formula & symmetry & case & functional & longest P–neighbour distance in the first coordination sphere [Å] & (001) out-of-plane strain [%] \\
\hline
In3GaP2As2 & Cm & +4.5% biaxial strain in the (001) plane & DFT-PBEsol & 2.621 & -3.887 \\
AsNb4P3 & Cm & +2% biaxial strain in the (001) plane & DFT (LDA) & 2.551 & -1.681 \\